DFT results

According to r²SCAN, Al$_2$SrSe$_4$ [No. 70] has a ρ of 4.02 g/cm3, a ΔE vs. competing phases of -81 meV atom⁻¹ and a cohesive energy (E$_{coh}$) of 4.20 eV atom⁻¹.

At the r²SCAN level, V$_4$Si$_2$C [No. 55] shows a ρ of 5.28 g/cm3, a ΔE vs. competing phases of 97 meV atom⁻¹, a cohesive energy (E$_{coh}$) of 5.67 eV atom⁻¹ and a Fermi-level density of states of 0.57 per eV per atom.

According to r²SCAN, Pt$_3$YGe [No. 99] has a ρ of 13.30 g/cm3, a ΔE vs. competing phases of -1 meV atom⁻¹, a cohesive energy (E$_{coh}$) of 5.99 eV atom⁻¹ and a Fermi-level density of states of 0.40 per eV per atom.

At the r²SCAN level, maleevite (BaSi$_2$B$_2$O$_8$) shows a ρ of 3.75 g/cm3, a ΔE vs. competing phases of -14 meV atom⁻¹ and a cohesive energy (E$_{coh}$) of 6.57 eV atom⁻¹.

At the r²SCAN level, L12 Pt$_3$Cr [No. 221] shows a ρ of 17.85 g/cm3, a ΔE vs. competing phases of -9 meV atom⁻¹, a cohesive energy (E$_{coh}$) of 5.47 eV atom⁻¹ and a Fermi-level density of states of 1.25 per eV per atom.

According to r²SCAN, Ni3Rh4 [I4/mmm] has a ρ of 11.03 g/cm3, a ΔE vs. competing phases of 50 meV atom⁻¹, a cohesive energy (E$_{coh}$) of 5.05 eV atom⁻¹ and a Fermi-level density of states of 1.22 per eV per atom.

At the r²SCAN level, Ga$_2$Mn [No. 123] shows a ρ of 6.69 g/cm3, a ΔE vs. competing phases of 24 meV atom⁻¹, a cohesive energy (E$_{coh}$) of 3.12 eV atom⁻¹ and a Fermi-level density of states of 0.37 per eV per atom.

According to r2SCAN+U, PtCu$_2$Y$_2$SrBa$_2$O$_{10}$ [No. 12] has a ρ of 6.73 g/cm3 and a ΔE vs. competing phases of -7 meV atom⁻¹.

According to r²SCAN, InCaO$_2$Cl [No. 12] has a ρ of 4.06 g/cm3, a ΔE vs. competing phases of 31 meV atom⁻¹ and a cohesive energy (E$_{coh}$) of 4.67 eV atom⁻¹.

At the r²SCAN level, Hf$_2$P [No. 140] shows a ρ of 12.14 g/cm3, a cohesive energy (E$_{coh}$) of 6.42 eV atom⁻¹ and a Fermi-level density of states of 0.47 per eV per atom.

At the r²SCAN level, Ni3Cu [Pm-3m] shows a ρ of 9.30 g/cm3, a ΔE vs. competing phases of 54 meV atom⁻¹, a cohesive energy (E$_{coh}$) of 4.41 eV atom⁻¹ and a Fermi-level density of states of 0.83 per eV per atom.

According to r²SCAN, Rb₃LiPb₄ [Cmcm] has a ρ of 5.72 g/cm3, a ΔE vs. competing phases of -18 meV atom⁻¹ and a cohesive energy (E$_{coh}$) of 2.26 eV atom⁻¹.

According to r²SCAN, Al$_{16}$Rh$_7$Sc$_6$ [No. 225] has a ρ of 5.07 g/cm3, a ΔE vs. competing phases of 4 meV atom⁻¹, a cohesive energy (E$_{coh}$) of 5.02 eV atom⁻¹ and a Fermi-level density of states of 0.47 per eV per atom.

At the r2SCAN+U level, Co$_2$As$_2$O$_5$ [No. 15] shows a ρ of 4.84 g/cm3 and a ΔE vs. competing phases of 148 meV atom⁻¹.

At the r²SCAN level, Te4O9 [R-3] shows a ρ of 5.75 g/cm3, a ΔE vs. competing phases of -5 meV atom⁻¹ and a cohesive energy (E$_{coh}$) of 3.70 eV atom⁻¹. In the lab, Te4O9 (R-3) shows a density of 5.9 g/cm³ (single crystal).

At the r²SCAN level, SnLaBa [No. 139] shows a ρ of 5.41 g/cm3, a ΔE vs. competing phases of 30 meV atom⁻¹, a cohesive energy (E$_{coh}$) of 3.80 eV atom⁻¹ and a Fermi-level density of states of 0.50 per eV per atom.

At the r²SCAN level, Os$_2$ThB$_2$ [No. 70] shows a ρ of 13.89 g/cm3, a ΔE vs. competing phases of -93 meV atom⁻¹, a cohesive energy (E$_{coh}$) of 7.49 eV atom⁻¹ and a Fermi-level density of states of 0.27 per eV per atom.

According to r²SCAN, Be$_2$BaP$_2$ [No. 139] has a ρ of 3.99 g/cm3, a ΔE vs. competing phases of -163 meV atom⁻¹ and a cohesive energy (E$_{coh}$) of 4.14 eV atom⁻¹.

According to r2SCAN+rVV10, SrCa2N2 [P-3m1] has a ρ of 3.56 g/cm3, a ΔE vs. competing phases of 26 meV atom⁻¹ and a cohesive energy (E$_{coh}$) of 4.08 eV atom⁻¹.

At the r²SCAN level, Lu3Co11B4 [P6/mmm] shows a ρ of 9.78 g/cm3, a ΔE vs. competing phases of 31 meV atom⁻¹, a cohesive energy (E$_{coh}$) of 5.30 eV atom⁻¹ and a Fermi-level density of states of 0.61 per eV per atom.

According to r2SCAN+rVV10, MoHfSb$_4$ [No. 8] has a ρ of 9.22 g/cm3, a ΔE vs. competing phases of -5 meV atom⁻¹, a cohesive energy (E$_{coh}$) of 4.23 eV atom⁻¹ and a Fermi-level density of states of 0.08 per eV per atom.

At the r²SCAN level, IrSrSiN [No. 129] shows a ρ of 7.89 g/cm3, a cohesive energy (E$_{coh}$) of 5.76 eV atom⁻¹ and a Fermi-level density of states of 0.096 per eV per atom.

At the r²SCAN level, TmMn$_4$Si$_2$ [Cmmm] shows a ρ of 6.94 g/cm3, a ΔE vs. competing phases of 31 meV atom⁻¹ and a Fermi-level density of states of 0.33 per eV per atom.

At the r²SCAN level, PdNiMn$_6$N$_2$ [No. 123] shows a ρ of 7.15 g/cm3, a ΔE vs. competing phases of 27 meV atom⁻¹, a cohesive energy (E$_{coh}$) of 4.22 eV atom⁻¹ and a Fermi-level density of states of 0.45 per eV per atom.